DFT results

Task: estimate the r²SCAN result for N solute at the (112̄1)[11̄00] symmetrical tilt grain boundary in hcp Ru (Γ = 1/0.84 atoms/nm²) (remark: this method missed its lab check).
Answer: solute trapping energy at the most stable trap site relative to an interstitial site in bulk Ru, negative if trapped -0.55 eV